| compound | space group | case | functional | remark | calculated band gap [eV] |
|---|---|---|---|---|---|
| Hf6Sn2Ge | - | (10-10) film, about 13 Å thick (on the ordered crystal's own axes) | HISS | - | 0.00 |
| TaNbP4 | P-1, #2 | - | M06-SX | - | 0.00 |
| Ca2Mg10Al3Ga | C2, #5 | - | r²SCAN | doubtful: it relaxed to a cell whose proportions differ from the given one's by over 8% | 0.00 |
| Co4Ni8Cu (100) surface | C2/m, #12 | 11.6 Å slab | PBEsol | - | 0.00 |
| TiTaMo4 (010) surface | Cmmm, #65 | 14.3 Å slab | EV93 | - | 0.00 |
| TaMo2C (11-20) surface | P63/mmc, #194 | 6.0 Å slab | HSE03 | - | 0.00 |
| BaNiGe3 | Fmm2, #42 | - | OFR2 | - | 0.00 |
| Ba2NiPtO6 | P3m1, #156 | - | HSE06 | - | 2.42 |
| TaV4Ga3 | Immm, #71 | - | r²SCAN | - | 0.00 |
| Ag2CuInSe4 (100) surface | I-42m, #121 | 10.7 Å slab | r²SCAN | - | 0.00 |
| HgTeCl | P-1, #2 | two-dimensional crystal, layer number N = 1 | HSE06+D3 | - | 2.05 |
| GeSc2Te4 (100) surface | I-4m2, #119 | 8.8 Å slab | PBEsol | - | 0.47 |
| Sc2NiIn (110) surface | P4/mmm, #123 | 11.2 Å slab | LDA | - | 0.00 |
| Cd2SeTe | Cm, #8 | - | HISS | - | 1.66 |
| SrAu4ZnIn | - | thin film exposing the (100) face, thickness ~7 Å, Ag replacing the outermost Au atoms | r²SCAN | - | 0.00 |
| BaSr2Cu | R-3m, #166 | - | PBEsol | - | 0.00 |